With PBEsol, we obtain for ordered Sr0.5Ca0.5RuO3 (space group I-42m) (ε_biax = +1% in the (001) plane) (remark: doubtful) a magnetic moment per atom of 0.17 μ_B/atom.